DFT results

At the r²SCAN level, interstitial F at the coincidence interface of tetragonal MoSi2(110) with N-terminated wurtzite AlN(000-1) (interfacial solute density of one atom per 0.71 nm², 4:9 surface cells in coincidence at 0.1°, AlN side strained by -2.8% and -3.1%) (remark: not checked against measurements; an idealized interface, with no sites tried inside the AlN; a lower, rearranged form isn't counted; a lower, rearranged form on a fracture surface isn't counted; the conductor would break within itself first; the fracture surfaces are metastable; includes a transfer of charge that parted faces wouldn't have) shows a free-surface segregation energy (interstitial, bulk MoSi2 reference, solute on the AlN fracture face, negative = binding) of -5.09 eV.
According to r²SCAN, interstitial B at the metastable form of the coincidence interface of tetragonal MoSi2(110) with O-terminated α-quartz SiO2(0001) (interfacial solute density of one atom per 1.59 nm², 9:7 surface cells in coincidence at 19°, SiO2 side strained by 4.4% and 4%) (remark: not checked against measurements; an idealized interface, with no sites tried inside the SiO2; the partner has distorted; the clean interface may be only metastable; the host has moments that may be an artifact; the conductor would break within itself first; the fracture surfaces are metastable; the bare oxygen-rich face may have a lower form) has a free-surface segregation energy (interstitial, bulk MoSi2 reference, solute on the MoSi2 fracture face, negative = binding) of -2.40 eV.